Simulation summary

Formula	Symmetry	Method	Computed band gap [eV]
Be2SnGeP4	I-4	hybrid DFT (HSE06)	1.62